Relaxed structures from a DFT study of atomic Ta adsorbed on Al-terminated Al3Ta(110) precovered with 6.5 Al per nm²

They can include metastable forms and reference structures, such as a clean host or a free molecule. Learned potentials proposed many of the starting structures, and made any amorphous part.

A slab (Al75Ta19), relaxed in rev-vdW-DF2 with the first 48 atoms held:
94
Lattice="10.8783 0 0 -2.7196 12.8247 0 0 0 22.5" pbc="T T F"
Al 1.36 2.138 6
Al 4.079 2.138 6
Al 6.799 2.138 6
Al 9.518 2.138 6
Al -1.36 6.412 6
Al 1.36 6.412 6
Al 4.079 6.412 6
Al 6.799 6.412 6
Al -1.36 10.687 6
Al 1.36 10.687 6
Al 4.079 10.687 6
Al 6.799 10.687 6
Al 0 0 7.36
Ta 2.72 0 7.36
Al 5.439 0 7.36
Ta 8.159 0 7.36
Ta 0 4.275 7.36
Al 2.72 4.275 7.36
Ta 5.439 4.275 7.36
Al 8.159 4.275 7.36
Al 0 8.55 7.36
Ta 2.72 8.55 7.36
Al 5.439 8.55 7.36
Ta 8.159 8.55 7.36
Al 1.36 2.138 8.72
Al 4.079 2.138 8.72
Al 6.799 2.138 8.72
Al 9.518 2.138 8.72
Al -1.36 6.412 8.72
Al 1.36 6.412 8.72
Al 4.079 6.412 8.72
Al 6.799 6.412 8.72
Al -1.36 10.687 8.72
Al 1.36 10.687 8.72
Al 4.079 10.687 8.72
Al 6.799 10.687 8.72
Ta 0 0 10.079
Al 2.72 0 10.079
Ta 5.439 0 10.079
Al 8.159 0 10.079
Al 0 4.275 10.079
Ta 2.72 4.275 10.079
Al 5.439 4.275 10.079
Ta 8.159 4.275 10.079
Ta 0 8.55 10.079
Al 2.72 8.55 10.079
Ta 5.439 8.55 10.079
Al 8.159 8.55 10.079
Al 1.354 2.145 11.438
Al 6.781 2.13 11.444
Al 9.511 2.143 11.448
Al -1.347 6.405 11.439
Al 1.369 6.407 11.433
Al 4.091 6.417 11.431
Al 6.814 6.419 11.436
Al -1.368 10.677 11.442
Al 4.062 10.699 11.442
Al 6.792 10.679 11.449
Al 4.087 2.134 11.461
Al 1.367 10.692 11.46
Ta 0.027 4.25 12.742
Ta 5.458 4.295 12.732
Ta 2.734 8.546 12.721
Ta 2.68 -0.001 12.75
Ta 8.113 0 12.813
Al 10.817 0.001 12.773
Ta 8.191 8.557 12.756
Al 2.744 4.281 12.872
Al 8.179 4.264 12.864
Al 0.028 8.54 12.872
Al 5.457 8.562 12.865
Al 5.407 0.001 13.181
Al 9.564 2.115 14.211
Al 1.45 2.151 14.222
Al 6.857 2.177 14.174
Al -1.314 6.384 14.184
Al 1.395 6.404 14.162
Al 4.104 6.433 14.166
Al 6.832 6.424 14.181
Al -1.269 10.669 14.222
Al 4.139 10.652 14.17
Al 6.844 10.712 14.217
Al 4.16 2.28 14.302
Al 1.438 10.543 14.308
Ta 3.082 -0.001 15.28
Al -2.408 12.821 15.465
Al 0.057 4.285 15.634
Al 8.209 8.539 15.634
Al 5.517 4.33 15.656
Al 8.231 4.329 15.711
Al 2.781 4.384 15.742
Al 0.051 8.433 15.743
Al 2.791 8.493 15.658
Al 5.503 8.497 15.712

A slab (Al75Ta19), relaxed in rev-vdW-DF2 with the first 48 atoms held:
94
Lattice="10.8783 0 0 -2.7196 12.8247 0 0 0 22.5" pbc="T T F"
Al 1.36 2.138 6
Al 4.079 2.138 6
Al 6.799 2.138 6
Al 9.518 2.138 6
Al -1.36 6.412 6
Al 1.36 6.412 6
Al 4.079 6.412 6
Al 6.799 6.412 6
Al -1.36 10.687 6
Al 1.36 10.687 6
Al 4.079 10.687 6
Al 6.799 10.687 6
Al 0 0 7.36
Ta 2.72 0 7.36
Al 5.439 0 7.36
Ta 8.159 0 7.36
Ta 0 4.275 7.36
Al 2.72 4.275 7.36
Ta 5.439 4.275 7.36
Al 8.159 4.275 7.36
Al 0 8.55 7.36
Ta 2.72 8.55 7.36
Al 5.439 8.55 7.36
Ta 8.159 8.55 7.36
Al 1.36 2.138 8.72
Al 4.079 2.138 8.72
Al 6.799 2.138 8.72
Al 9.518 2.138 8.72
Al -1.36 6.412 8.72
Al 1.36 6.412 8.72
Al 4.079 6.412 8.72
Al 6.799 6.412 8.72
Al -1.36 10.687 8.72
Al 1.36 10.687 8.72
Al 4.079 10.687 8.72
Al 6.799 10.687 8.72
Ta 0 0 10.079
Al 2.72 0 10.079
Ta 5.439 0 10.079
Al 8.159 0 10.079
Al 0 4.275 10.079
Ta 2.72 4.275 10.079
Al 5.439 4.275 10.079
Ta 8.159 4.275 10.079
Ta 0 8.55 10.079
Al 2.72 8.55 10.079
Ta 5.439 8.55 10.079
Al 8.159 8.55 10.079
Al 1.369 2.138 11.447
Al 9.524 2.133 11.44
Al 4.08 6.408 11.417
Al 6.796 6.405 11.405
Al 9.516 6.417 11.424
Al -1.357 10.676 11.448
Al 1.362 10.689 11.427
Al 4.076 10.697 11.439
Al 6.809 10.688 11.443
Al 4.09 2.14 11.471
Al 6.789 2.134 11.463
Al 1.361 6.417 11.452
Ta 0.006 4.268 12.707
Ta 2.726 8.554 12.745
Al 0.012 0.015 12.774
Al 5.427 8.602 12.761
Ta 8.138 8.559 12.805
Ta 0.006 12.813 12.807
Ta 5.464 12.813 12.804
Al 8.169 4.234 12.873
Al 2.689 4.285 12.872
Ta 5.429 4.278 12.883
Al 0.008 8.528 12.882
Al 2.735 12.78 13.004
Al 6.742 6.448 14.011
Al 9.485 6.324 14.112
Al 4.011 6.455 14.063
Al 1.351 10.646 14.121
Al 4.1 1.997 14.223
Al 6.876 2.024 14.198
Al 1.405 2.18 14.211
Al 9.551 2.178 14.18
Al 1.281 6.5 14.239
Al -1.363 10.69 14.197
Al 4.072 10.673 14.167
Al 6.793 10.68 14.208
Al 0.013 0.028 15.462
Al 5.283 8.51 15.492
Al 3.159 4.196 15.628
Al 0.081 4.338 15.617
Al -0.517 8.41 15.62
Al 7.901 4.481 15.695
Al 5.559 3.231 16.086
Ta 5.409 5.904 16.241
Al 7.889 7.307 16.233
Al 2.802 6.734 16.475

A slab (Al75Ta18), relaxed in rev-vdW-DF2 with the first 48 atoms held:
93
Lattice="10.8783 0 0 -2.7196 12.8247 0 0 0 22.5" pbc="T T F"
Al 1.36 2.138 6
Al 4.079 2.138 6
Al 6.799 2.138 6
Al 9.518 2.138 6
Al -1.36 6.412 6
Al 1.36 6.412 6
Al 4.079 6.412 6
Al 6.799 6.412 6
Al -1.36 10.687 6
Al 1.36 10.687 6
Al 4.079 10.687 6
Al 6.799 10.687 6
Al 0 0 7.36
Ta 2.72 0 7.36
Al 5.439 0 7.36
Ta 8.159 0 7.36
Ta 0 4.275 7.36
Al 2.72 4.275 7.36
Ta 5.439 4.275 7.36
Al 8.159 4.275 7.36
Al 0 8.55 7.36
Ta 2.72 8.55 7.36
Al 5.439 8.55 7.36
Ta 8.159 8.55 7.36
Al 1.36 2.138 8.72
Al 4.079 2.138 8.72
Al 6.799 2.138 8.72
Al 9.518 2.138 8.72
Al -1.36 6.412 8.72
Al 1.36 6.412 8.72
Al 4.079 6.412 8.72
Al 6.799 6.412 8.72
Al -1.36 10.687 8.72
Al 1.36 10.687 8.72
Al 4.079 10.687 8.72
Al 6.799 10.687 8.72
Ta 0 0 10.079
Al 2.72 0 10.079
Ta 5.439 0 10.079
Al 8.159 0 10.079
Al 0 4.275 10.079
Ta 2.72 4.275 10.079
Al 5.439 4.275 10.079
Ta 8.159 4.275 10.079
Ta 0 8.55 10.079
Al 2.72 8.55 10.079
Ta 5.439 8.55 10.079
Al 8.159 8.55 10.079
Al 1.361 2.139 11.437
Al 4.089 2.13 11.446
Al 6.789 2.13 11.445
Al 9.518 2.14 11.437
Al -1.36 6.412 11.437
Al 1.361 6.405 11.433
Al 4.079 6.412 11.43
Al 6.798 6.42 11.433
Al -1.36 10.685 11.438
Al 1.369 10.695 11.445
Al 4.069 10.695 11.446
Al 6.797 10.686 11.436
Ta -0.002 4.265 12.749
Ta 5.445 4.303 12.706
Ta 2.715 8.522 12.706
Ta 8.16 8.56 12.749
Al -0.001 0 12.759
Ta 8.164 0.002 12.84
Ta -0.005 12.823 12.841
Al 2.734 4.278 12.864
Al 8.146 4.277 12.861
Al 0.013 8.547 12.862
Al 5.425 8.547 12.863
Al 5.439 0 13.112
Al 1.379 2.152 14.179
Al 4.084 2.163 14.175
Al 6.795 2.166 14.172
Al 9.504 2.156 14.176
Al -1.359 6.412 14.185
Al 1.363 6.419 14.178
Al 4.08 6.412 14.187
Al 6.796 6.407 14.177
Al -1.345 10.669 14.175
Al 1.363 10.659 14.173
Al 4.074 10.661 14.174
Al 6.78 10.672 14.18
Al 0 0 15.44
Al 5.442 4.248 15.619
Al 0.003 4.301 15.641
Al 8.156 8.525 15.641
Al 2.717 8.576 15.619
Al 2.724 4.334 15.707
Al 8.162 4.342 15.707
Al -0.002 8.483 15.706
Al 5.436 8.492 15.708
